Calculated properties

cubic perovskite CaHfO3 [Pm-3m], at 8 GPa | GGA-PBEsol | calculated bandgap energy 3.66 eV
ordered Sn0.5Si0.5C [P3m1] | DFT-LDA | harmonic average of the effective mass of holes over crystal directions 0.542 m_0